First-principles data

Q: What does r²SCAN give for the boron–germanium complex (B_{C}–Ge_{C}) in C (carbon) (Fd-3m) (charge +1, C3v symmetry, atom: the defect's B, with 3 C and 1 Ge as neighbours)?
A: The highest local vibrational mode (LVM) frequency with only this atom allowed to move is 1033 cm-1, the second-highest vibrational wavenumber from the single-atom partial Hessian (all other atoms frozen) is 1026 cm-1 and the ν̃_E (softest axis, all other atoms fixed) is 829 cm-1.

Q: What does HSE06 on r2SCAN geometries give for an H atom (neighbours Ga at 1.59 Å (which has 3 O), Zn at 1.74 Å (3 O); nearest O at 2.75 and 2.83 Å) at an O vacancy holding one H (charge +1; as H on metal; the missing O was bonded to 2 Ga and 1 Zn; nearest metals Ga at 1.7 Å, Zn at 1.8 Å, Ga at 3.0 Å, Zn at 3.5 Å and Zn at 3.5 Å) in amorphous Ga-Zn oxide (Ga:Zn = 1:5) (remark: such values missed their lab check, which had only other elements; a learned potential made the glass; includes a lasting rearrangement of the glass)?
A: The quadrupolar coupling C_Q(²H) is 0.095 MHz and the asymmetry parameter η of the electric field gradient tensor is 0.17.

Task: estimate the ωB97M-V/SMD//B3LYP-D4 with no outer waters result for Ge(HPO4)(OH)3⁻ (aq) (tetrahedral, singlet, ligand bound by 1 phosphoryl O, protonated at phosphoryl O; ligand, in any protonation state: phosphate).
Answer: Wiberg bond order from Ge to the ligand's phosphoryl O 0.70, min. Ge–O(hydroxo) Wiberg bond order (WBO) 0.78 and maximum Ge–OH Wiberg bond index 0.81

Task: estimate the LAK on r2SCAN geometries result for a Ga atom (neighbours O at 1.84, 1.85, 1.85 and 1.96 Å; nearest metal Ga at 3.04 Å; 4.51 Å from the defect) at an O vacancy (charge +1; the missing O was bonded to 3 Ga; nearest metals Ga at 1.6 Å, Ga at 2.0 Å, Ga at 2.1 Å, Zn at 3.1 Å and Ga at 3.1 Å) in amorphous Ga-Zn-O with Ga:Zn = 5:1 (remark: a learned potential made the glass; this form is never the stable one in HSE06).
Answer: s-projected atomic spin population (PAW sphere) 0.005 electrons, p-projected spin density integrated over the atomic PAW sphere 0.003 electrons and net spin of d character in the atom's projector augmented-wave sphere 0.001 electrons

Task: estimate the DD-r2SCAN result for a missing oxygen atom (v_{O}) in rhombohedral lanthanum aluminum oxide (lowest-energy structure taken separately for each charge) (remark: not checked against measurements).
Answer: (+2/+1) level relative to the valence band maximum 3.97 eV

Task: estimate the CCSD(T)//ωB97X-D3(BJ) result for the reaction SbClBr2(g) → SbClBr(g) + Br(g) (remark: not checked against measurements).
Answer: bond dissociation energy at 0 K 2.74 eV

Q: What does ωB97X-D3(BJ) give for gaseous SiMe(NMe2)2⁻ (singlet, anion of: bis(dimethylamido)(methyl)silicon)?
A: The net atomic charge of silicon in the Hirshfeld scheme is -0.05 e, the methyl ligand Hirshfeld charge q(Me) is -0.26 e, the lowest charge on any dimethylamino ligand from Hirshfeld population analysis is -0.36 e and the maximum Hirshfeld group charge q(NMe2) of an individual dimethylamido ligand is -0.34 e.

Task: estimate the transition-state theory on r2SCAN+rVV10 result for the reaction N-H* + Zr(NEtMe)4 → N-Zr(NEtMe)3* + HNEtMe (first ligand exchange) on β-Si3N4(0001) with 6.0 NH2 and 6.0 NH per nm² (1.50 nm² cell) (remark: this method missed its lab check on barriers).
Answer: log10 of the surface reaction rate constant in s⁻¹, starting from the adsorbed state, at 100 °C 3.6, log10 of the surface reaction rate constant in s⁻¹, starting from the adsorbed state, at 200 °C 5.4, log10 of the surface reaction rate constant in s⁻¹, starting from the adsorbed state, at 300 °C 6.7 and log10 of the surface reaction rate constant in s⁻¹, starting from the adsorbed state, at 400 °C 7.5

Q: What does PBEsol ΔSCF on HSE06 geometries give for a Si atom (bonded to 4 O at 1.59 to 1.71 Å; 2.3 Å from the defect's centre; 1.8 Å into the amorphous SiO2 from the interface) at interstitial H (charge +1; 2.3 Å into the amorphous SiO2 from the interface) in a stack of amorphous HfO2 on amorphous SiO2 (remark: atoms' shifts narrowly missed their lab check; one small model of the interface; includes a wider rearrangement of the stack; atoms move off their sites; the frozen core made Si's shifts 12% too large in test molecules)?
A: The Si 2p binding energy shift relative to the average inside the defect-free amorphous SiO2 is 0.34 eV, the Si 2p initial-state shift with respect to the average binding energy in the interior of the amorphous SiO2 without the defect is 0.56 eV and the final-state shift ΔEFS(Si 2p) vs. the mean line inside a-SiO2 without the defect is -0.22 eV.

Q: What does transition-state theory on rev-vdW-DF2//r2SCAN+rVV10 give for the reaction GeH4(g) → GeH3* + H* (dissociative adsorption) at the two atoms of one dimer (bare Si and bare Si) on clean Si(001)-2×1, with one As atom just under the site (2.36 nm² cell) (remark: r2SCAN+rVV10 missed its lab check on barriers)?
A: The log10 of the surface reaction rate constant in s⁻¹, starting from the adsorbed state, at 800 °C is 10.4 and the log10 of the surface reaction rate constant in s⁻¹, starting from the adsorbed state, at 1000 °C is 10.7.

Q: What does TASK on r2SCAN+rVV10 geometries give for 2H-MoS2 (P63/mmc) containing 2.3×10²¹ cm⁻³ substitutional Nb_Mo defects (12.5% of Mo sites) (layered bulk, neutral dopants in a periodic supercell, undoped r2SCAN+rVV10 lattice parameters, without SOC) (remark: the same calculation in HSE06 missed its lab check)?
A: The optical mass of the pristine host at the same hole density with compensating jellium is 0.946 m₀ and the bare plasma frequency ωp of the pristine host at equal hole density in a uniform neutralising background is 1.83 eV.

Task: estimate the ωB97X-D3(BJ) result for the transition state of the gas-phase reaction Si(CH3)2(N(CH3)2)2 + Si(OH)(OSiH3)3 → Si(CH3)2(N(CH3)2)(OSi(OSiH3)3) + HN(CH3)2 (singlet path; second reactant: a molecular model of a lone silanol; surface modeled: silica).
Answer: forming H–N bond length 1.03 Å and Mayer bond order (MBO) of the H–N bond being formed 0.86